Computed values

With PBEsol, we obtain for the band of the antisymmetric Si-O stretch of O bonded to two Si (one mode per cell) at the reacting site after the step O-H* + SiMe3(NMe2) → O-SiMe3* + HNMe2 on alpha-quartz SiO₂(0001) carrying 9.7 geminal silanols per square nanometre (in-plane cell area of 1.4 nm²) (remark: not checked against measurements; the product may have lower forms; rough, from few k-points) an infrared intensity (per cell, summed over both in-plane directions) of 120 km/mol.
Calculations on the band of the antisymmetric N-H stretch of weakly hydrogen-bonded NH2 bonded to Si (3 modes per cell) at the reacting site before the step N-H* + SiPh(OMe)3 → N-SiPh(OMe)2* + MeOH on β-Si3N4(0001) with 6.0 NH2 and 6.0 NH per nm² (1.5 nm² cell) with rev-vdW-DF2 (remark: not checked against measurements) yield an infrared intensity (per cell, field normal to the surface) of 11 km/mol.